DFT results

[HSE06 (relaxed in HSE06)] interstitial H2O (molecular or as 2 OH) in a-In-Ga-Zn-O with In:Ga:Zn = 1:3:2 (remark: a learned potential made the glass; not checked against measurements, and a related check on crystals missed): standard deviation over sites beside voids of the energy as two hydroxyls less that as the whole molecule = 0.42 eV
[RPBE//rev-vdW-DF2] Al–ligand bond cleavage in Al(CH3CH(CH2)CH3)2* yielding Al(CH3CH(CH2)CH3)* and CH3CH(CH2)CH3* on the Al/Rh-terminated RhAl(110) slab: forward activation barrier from the adsorbed reactant = 0.30 eV
[r2SCAN+rVV10] W(CO)6 on chlorinated monoclinic HfO2(-111) with 2.3 terminal and 6.9 bridging Cl per nm², coverage 0.76 per nm², intact: adsorbate charge state from Bader charge analysis (net charge, electron gain negative) = -0.02 e, ΔE_vac on adsorption = -0.05 eV
[HSE06+rVV10 on r2SCAN+rVV10 geometries] free-standing monolayer 1H-MoS2 with a vacancy of one Mo and all its six S neighbours, in a periodic sheet of 74 atoms: highest occupied level relative to vacuum = -6.04 eV, LUMO energy relative to the vacuum level = -5.33 eV
[scalar-relativistic CCSD(T)] free pair of neutral helium and chromium atoms, lowest electronic state found, head-on collision, by centre-of-mass energy (remark: not checked against measurements): distance of closest approach r0 at E = 1 eV = 1.651 Å, distance of closest approach r0 at E = 3 eV = 1.339 Å, distance of closest approach r0 at E = 10 eV = 1.049 Å, distance of closest approach r0 at E = 30 eV = 0.803 Å, distance of closest approach r0 at E = 100 eV = 0.543 Å, distance of closest approach r0 at E = 300 eV = 0.3659 Å
[B2GP-PLYP-D3(BJ)//ωB97X-D3(BJ)] gas-phase dissociation AlMe2Cl → AlMe2 + Cl (remark: not checked against measurements): dissociation energy at 0 K = 5.23 eV
[HSE06 on r2SCAN geometries] In-Ga-Zn oxide (amorphous, 2:1:1 metal atomic ratio), O atom (bonded to 1 In, 1 Ga and 1 Zn; 2.93 Å from the defect) at interstitial H (charge -1; as H on metal; nearest metals Ga at 1.8 Å, In at 2.0 Å, Zn at 2.5 Å, In at 3.1 Å and Ga at 3.2 Å) (remark: such values missed their lab check; a learned potential made the glass; usually not the lowest form at this charge; the sign means little, as η is near 1): nuclear quadrupole coupling constant C_Q of ¹⁷O = 4.51 MHz
[HSE06+rVV10 on r2SCAN+rVV10 geometries] single Nb atom on suspended h-BN monolayer with a tetravacancy centred on one N whose 6 edge atoms are substituted by O (remark: the same calculation in r2SCAN+rVV10 missed its lab check; the top is a crossing of two electronic states): transition-state energy for penetration relative to the free atom = -0.43 eV, transition-state energy of through-layer migration, adatom on the pristine layer as reference = 0.49 eV
[harmonic transition-state theory on RPBE//rev-vdW-DF2] the reaction CH3Br* → CH3* + Br* on Si-terminated C49-TiSi2(021) (axes a < c < b): log10 of the reverse rate constant in s⁻¹ at 300 °C, per site at unit coverages = -8.4, base-10 logarithm of the reactive sticking coefficient at 300 °C = -9.4
[r2SCAN meta-GGA] amorphous InGaZnO4, In atom (bonded to 6 O; 3.28 Å from the defect) at interstitial H (charge -1; as a hydroxyl; nearest metals Ga at 2.5 Å, Ga at 2.5 Å, Zn at 2.6 Å, Zn at 3.0 Å and In at 3.3 Å) (remark: such values missed their lab check, which had only other elements; a learned potential made the glass; it may ionize in a larger cell; metals trap two of the electrons, and in HSE06 such forms are almost never as stable as charge +1; includes a lasting rearrangement of the glass): ¹¹⁵In NQCC (C_Q) = -207 MHz, electric field gradient asymmetry parameter = 0.14
[ωB97M-V/C-PCM//B3LYP-D4] Si nitride Si-N bond cleavage by HF + H3O⁺ (Si(OH)F2-NHSiH3 cluster, water as solvent), 3 further explicit waters, etchant at 1 mol/L, its parts already together, associative path (remark: this method missed its lab check): complexation free energy at 25 °C (reactant complex minus separated reactants) = 32.8 kJ/mol, Gibbs free energy of the first transition state (Si-F bond formation and 2 H transfers) relative to the separated reactants at 25 °C = 54.5 kJ/mol, free energy of intermediate 1 (adduct) at 25 °C with respect to the separated reactants = 31.2 kJ/mol, G_rel of intermediate 2 (adduct, 25 °C, reference: reactants at infinite separation) = -20.0 kJ/mol, G_rel of the product complex (25 °C, reference: infinitely separated reactants) = -52.9 kJ/mol
[transition-state theory on rev-vdW-DF2//r2SCAN+rVV10] amorphous SiO2 with 4.1 OH/nm², reaction Ru(dmbd)(CO)3 → Ru(dmbd)(CO)2* + CO (Ru(dmbd)(CO)3 = tricarbonyl(2,3-dimethylbutadiene)ruthenium) at a full inhibitor layer of trimethoxy(propyl)silane (bound by Si(nPr)(OMe)3 + H* → SiC5H13O2* + CH4O; 2.8 per nm²), 1.45 nm² cell, gas at 10 Pa (remark: not checked against measurements; from a constrained structure, not a true saddle; one patch of a glass that a learned potential made; the final products' energy is unknown; the slab has a lower form; with estimated vibrations): log10 of the net turnover frequency in s⁻¹ at 150 °C, neglecting competing reactions = -59.7, log10 of the net turnover frequency in s⁻¹ at 250 °C, neglecting competing reactions = -49.0, log10 of the net turnover frequency in s⁻¹ at 350 °C, neglecting competing reactions = -41.7